Calculated properties

| Crystal | Symmetry | Theory | Shear modulus G [GPa] | E-modulus [GPa] | Poisson's ratio | Density [g/cc] | K [GPa] | Universal elastic anisotropy (AU) |
|---|---|---|---|---|---|---|---|---|
| C₁₂H₁₀Na₂O₆P₂ | #15 | r²SCAN+rVV10 | 11.3 | 29.8 | 0.32 | 1.86 | 19.3 | 4.8 |
| MgHPO₃·6H₂O | #146 | r²SCAN+rVV10 | 13.1 | 35.4 | 0.35 | 1.77 | 36.4 | 0.81 |
| RhSrAs | #198 | r²SCAN | 20.0 | 55.6 | 0.39 | 6.34 | 82.8 | 1.9 |
| Al₂ZnSc₃ | #123 | r²SCAN | 50.1 | 125 | 0.25 | 3.71 | 82.5 | 3.5 |
| BaCa3Ga2 | Cmmm | r²SCAN | 9.0 | 24.0 | 0.33 | 3.01 | 23.8 | 5.9 |
| PtPdCaGe₂ | #119 | r²SCAN | 25.3 | 70.1 | 0.38 | 8.59 | 99.1 | 3.3 |
| IrLiF₆ | #148 | r²SCAN | 17.2 | 40.6 | 0.18 | 5.29 | 19.5 | 0.98 |
| TiNa₃CsO₄ | #2 | r²SCAN | 22.4 | 58.1 | 0.30 | 3.50 | 46.5 | 0.25 |
| SrNiRhAl5 | Imm2 | r²SCAN | 48.5 | 121 | 0.25 | 4.42 | 78.7 | 0.35 |
| Nb₂Ti₂C₃ | #12 | r²SCAN | 135 | 336 | 0.25 | 6.25 | 218 | 0.17 |
| VCsP₂S₇ | #5 | r²SCAN | 10.1 | 25.2 | 0.25 | 2.72 | 13.0 | 5.3 |
| Ti4MoCo | Cmmm | r²SCAN | 60.0 | 157 | 0.31 | 6.14 | 134 | 0.20 |